bare Mo(110), MoF6 adsorbed on a full inhibitor layer of pyridine (bound by pyridine → C5H4N* + ½ H2; 4.6 per nm²), 1.54 nm² cell by r2SCAN+rVV10 (remark: not checked against measurements; the adsorbed precursor is ionized, so this holds only at about one per cell) => adsorption energy of the intact molecule, negative when bound -2.41 eV
amorphous Al₂O₃ with 7.2 OH per 100 Å² of surface, MoCl5 adsorbed on a full inhibitor layer of FC6H4NH2 (bound by FC6H4NH2 + OH* → C6H5NF* + H2O; 3.6 per nm²), less one molecule per cell,, 1.11 nm² periodic slab model by optB88-vdW//r2SCAN+rVV10 (remark: not checked against measurements; includes a rearrangement of the surface; one patch of a glass that a learned potential made; the slab has a lower form) => adsorption energy of the intact molecule, negative when bound -1.22 eV
bare TiN(100), MoCl5 adsorbed on a full inhibitor layer of butanoic acid (bound by nPrCOOH → C4H7O2* + ½ H2; 5.6 per nm²), 1.78 nm² cell by optB88-vdW//r2SCAN+rVV10 (remark: not checked against measurements; the adsorbed precursor is ionized, so this holds only at about one per cell) => adsorption energy of the intact molecule, negative when bound -1.61 eV
clean ruthenium (0001) surface, H2 adsorbed on a full inhibitor layer of 1,3-dimethylimidazol-2-ylidene (bound by IMe → C5H7N2* + ½ H2; 3.8 per nm²), 1.57 nm² periodic slab model by RPBE//r2SCAN+rVV10 (remark: r2SCAN+rVV10 missed its lab check on layers' densities and losses) => adsorption energy of the intact molecule, negative when bound 0.01 eV
disordered RuO₂ adlayer on Ru(0001) with surface OH coverage of 3.8 per nm² (model of native RuOx on Ru), tetrakis(dimethylamido)hafnium adsorbed on a full inhibitor layer of butanethiol (bound by BuSH + OH* → C4H9S* + H2O; 3.8 per nm²), less one molecule per cell,, 1.57 nm² periodic slab model by rev-vdW-DF2//r2SCAN+rVV10 (remark: not checked against measurements; includes a rearrangement of the surface; its electronic state is in doubt; one patch of a glass that a learned potential made; the reference layer relaxed to a lower form) => adsorption energy of the intact molecule, negative when bound -1.09 eV
clean copper (111) surface, (1-ethyl-1,4-cyclohexadiene)(ethylbenzene)ruthenium adsorbed on a full inhibitor layer of acetylacetone (enol) (bound by Hacac → C5H7O2* + ½ H2; 2.7 per nm²), less one molecule per cell,, 1.48 nm² periodic slab model by r2SCAN+rVV10 (remark: not checked against measurements; the inhibitors move aside, over an unknown barrier) => adsorption energy of the intact molecule, negative when bound -1.20 eV
amorphous HfO2 with 6.7 OH per nm², HfCl4 adsorbed on a full inhibitor layer of 1,3-dimethylimidazol-2-ylidene (bound by IMe + H* → C5H9N2*; 0.8 per nm²), 1.19 nm² cell by r2SCAN+rVV10 (remark: not checked against measurements; one patch of a glass that a learned potential made) => adsorption energy of the intact molecule, negative when bound -3.28 eV
amorphous Si₃N₄ with 4.3 NH₂ and 4.3 NH per 100 Å² of surface, bis(1-dimethylamino-2-propoxo)copper adsorbed, 2.33 nm² periodic slab model by r2SCAN+rVV10 (remark: not checked against measurements; one patch of a glass that a learned potential made; the slab has a lower form) => adsorption energy of the intact molecule, negative when bound -1.33 eV
amorphous MoO₃ with 4.1 × 10¹⁴ OH/cm² (model of Mo native oxide), H2O adsorbed on a full inhibitor layer of pyridine (bound by pyridine → C5H4N* + H*; 2.0 per nm²), 1.46 nm² periodic slab model by HSE06-D3(BJ)//r2SCAN+rVV10 (remark: r2SCAN+rVV10 missed its lab check on layers' densities and losses; a structure isn't fully relaxed; its electronic state is in doubt; one patch of a glass that a learned potential made) => adsorption energy of the intact molecule, negative when bound 0.05 eV
amorphous SiO₂ with 4.1 OH per 100 Å² of surface, HfCl4 adsorbed on a full inhibitor layer of (dimethylamino)dimethyl(octyl)silane (bound by SiMe2(nOct)(NMe2) + H* → SiC10H23* + C2H7N; 2.8 per nm²), less one molecule per cell,, 1.45 nm² periodic slab model by rev-vdW-DF2//r2SCAN+rVV10 (remark: not checked against measurements; one patch of a glass that a learned potential made; the reference layer relaxed to a lower form; the slab has a lower form) => adsorption energy of the intact molecule, negative when bound -0.73 eV
Si(100)-(2×1), with one H on each dimer atom, bis(tert-butylimido)bis(dimethylamido)molybdenum adsorbed, 2.36 nm² cell by optB88-vdW//r2SCAN+rVV10 (remark: not checked against measurements) => adsorption energy of the intact molecule, negative when bound -0.89 eV
W(110) + (2×1)-O(3-fold hollow) at θ = 1/2, bis(ethylcyclopentadienyl)ruthenium adsorbed, 1.13 nm² periodic slab model by optB88-vdW//r2SCAN+rVV10 (remark: not checked against measurements) => adsorption energy of the intact molecule, negative when bound -1.07 eV
OH-terminated wz-CoO(0001), 5.7 bridge-bonded OH per nm², a model for cobalt's native oxide, tricarbonyl(trimethylenemethane)ruthenium adsorbed on a full inhibitor layer of aniline (bound by aniline + OH* → C6H6N* + H2O; 3.6 per nm²), 1.40 nm² periodic slab model by rev-vdW-DF2//r2SCAN+rVV10 (remark: not checked against measurements; this method nearly closes the oxide's gap) => adsorption energy of the intact molecule, negative when bound -0.56 eV
native oxide of tungsten, modeled as amorphous WO₃ with 4.1 OH per nm², H2 adsorbed on a full inhibitor layer of acetic acid (bound by AcOH + OH* → C2H3O2* + H2O; 3.4 per nm²), 1.46 nm² periodic slab model by optB88-vdW//r2SCAN+rVV10 (remark: r2SCAN+rVV10 missed its lab check on layers' densities and losses; one patch of a glass that a learned potential made; the reference surface relaxed to a lower form) => adsorption energy of the intact molecule, negative when bound -0.16 eV
hydroxylated rutile SnO₂(110) (4.7 terminal and 4.7 bridging OH per nm²), MoCl5 adsorbed on a full inhibitor layer of (dimethylamino)trimethylsilane (bound by SiMe3(NMe2) + H* → SiC3H9* + C2H7N; 2.3 per nm²), 1.29 nm² periodic slab model by optB88-vdW//r2SCAN+rVV10 (remark: not checked against measurements; sensitive to the slab's thickness) => adsorption energy of the intact molecule, negative when bound -0.50 eV
hydroxylated monoclinic ZrO2(-111), with 4.5 bridging OH per nm², carrying the product of O-H* + Ru(PhEt)(Et-chd) → O-Ru(PhEt)(Et-chd·H)*, H2 adsorbed, 1.33 nm² periodic slab model by ωB97M-V//r2SCAN+rVV10 (remark: not checked against measurements) => adsorption energy of the intact molecule, negative when bound -0.27 eV
clean platinum (111) surface, H2O adsorbed on a full inhibitor layer of butanal (bound by butanal → C4H7O* + ½ H2; 5.4 per nm²), 1.67 nm² periodic slab model by rev-vdW-DF2//r2SCAN+rVV10 (remark: r2SCAN+rVV10 missed its lab check on layers' densities and losses) => adsorption energy of the intact molecule, negative when bound -0.08 eV
hydroxyl-covered hexagonal La₂O₃(0001) (OH coverage 10.0 nm⁻²), tricarbonyl(trimethylenemethane)ruthenium adsorbed on a full inhibitor layer of aniline (bound by aniline + OH* → C6H6N* + H2O; 3.3 per nm²), less one molecule per cell,, 1.20 nm² periodic slab model by rev-vdW-DF2//r2SCAN+rVV10 (remark: not checked against measurements; the slab has a lower form; the surface has many forms, and lower ones may exist) => adsorption energy of the intact molecule, negative when bound -0.64 eV
amorphous TiO₂ surface with an OH density of 4.1 nm⁻² and chemisorbed O-MoO₂(acac)* formed when MoO₂(acac)2 reacts at O-H* and releases Hacac, H2 adsorbed, 1.46 nm² periodic slab model by optB88-vdW//r2SCAN+rVV10 (remark: not checked against measurements; one patch of a glass that a learned potential made; the precursor's own reaction is doubtful) => adsorption energy of the intact molecule, negative when bound -0.13 eV